DFT results

1. Rb2KAu3Bi2 in R-3m, at 3 GPa: HSE12s volume per atom 30.5 A^3/atom
2. Cs₂Na₂ZrS₃Se in P1, #1: SG4 (remark: doubtful: it includes the strain energy of another functional's geometry) formation energy -1.25 eV per atom
3. Sc₃RhIn₂ in P4/mmm, #123: DFT-HSE06 lowest optical phonon frequency at Γ (imaginary shown as negative) 68.55 1/cm
4. ordered K₀.₅Na₀.₅SrBr₃ in R3, #146: DFT-HSE06 lattice parameter a 7.849 Å, length of lattice vector c 20.85 Å, crystal density 3.209 g/cm³, nearest-neighbor distance averaged over all atoms 3.056 Å
5. fergusonite LuNbO4 in C2/c, +1.6% uniaxial strain along [100]: DFT-r2SCAN (remark: without LO-TO splitting) top zone-centre optical mode 804 1/cm
6. BaSnO3 in R-3: DD-r2SCANH computed direct gap Eg,dir 6.064 eV [experiment: BaSnO3 (Pm-3m): smallest direct gap = 3.5 eV (single crystal, onset of direct absorption, approximate, ellipsometry)]
7. SnPb₃F₄Br₄ in Cm, #8, +1.6% uniaxial strain parallel to [010]: GW (G₀W₀@r2SCAN) computed energy band gap 3.74 eV
8. Sc₃Zn₂Sn in P4/mmm, #123: DFT-PBEsol lowest optical phonon frequency at Γ (imaginary shown as negative) 80.97 1/cm, phonon resistivity ρph perpendicular to c at room temperature 27.59 uOhm cm, phonon-limited resistivity along the c axis at room temperature 70.77 uOhm cm, electron-phonon interaction constant lambda 0.172, electron mean free path (EMFP) at room temperature 7.088 nm